Calculated properties

GGA-PBEsol predicts that substitutional Nb on the Ta site at the 1/2⟨111⟩ edge dislocation in Ta (Im-3m, no. 229) (Burgers vector b = 1/2⟨111⟩, ξ = ⟨112⟩, glide on (110), linear defect density of 1 per 8.0 Å) has a nearest-neighbor distance of Nb in the bulk of 2.83 Å and a Lowdin charge of Nb, bulk of 0.05 e.